DFT results

- an isolated pair of neutral Li and Os atoms, lowest electronic state found, classical scattering by the repulsive part of the potential, Li striking Os at rest, by laboratory energy: scalar-relativistic r²SCAN (remark: not checked against measurements) −(1/N)(dE/dx)_n at E = 104 eV 14.5 eV Å², −(1/N)(dE/dx)_n at E = 311 eV 24.1 eV Å², −(1/N)(dE/dx)_n at E = 1036 eV 36.8 eV Å², −(1/N)(dE/dx)_n at E = 3109 eV 46.9 eV Å²
- Co + W system (two neutral atoms in free space), lowest electronic state found, classical scattering by the repulsive part of the potential, Co striking W at rest, by laboratory energy: scalar-relativistic r²SCAN (remark: not checked against measurements) −(1/N)(dE/dx)_n at E = 132 eV 189 eV Å², −(1/N)(dE/dx)_n at E = 396 eV 379 eV Å², −(1/N)(dE/dx)_n at E = 1321 eV 749 eV Å², −(1/N)(dE/dx)_n at E = 3962 eV 1260 eV Å²
- an isolated pair of neutral Ga and Bi atoms, lowest electronic state found, classical scattering by the repulsive part of the potential, Ga striking Bi at rest, by laboratory energy: scalar-relativistic r²SCAN (remark: not checked against measurements) −(1/N)(dE/dx)_n at E = 133 eV 243 eV Å², −(1/N)(dE/dx)_n at E = 400 eV 476 eV Å², −(1/N)(dE/dx)_n at E = 1334 eV 911 eV Å², −(1/N)(dE/dx)_n at E = 4001 eV 1500 eV Å²
- an isolated pair of neutral Ca and Bi atoms, lowest electronic state found, classical scattering by the repulsive part of the potential, Bi striking Ca at rest, by laboratory energy: scalar-relativistic r²SCAN (remark: not checked against measurements) −(1/N)(dE/dx)_n at E = 621 eV 872 eV Å², −(1/N)(dE/dx)_n at E = 1864 eV 1570 eV Å², −(1/N)(dE/dx)_n at E = 6214 eV 2750 eV Å², −(1/N)(dE/dx)_n at E = 18643 eV 4270 eV Å²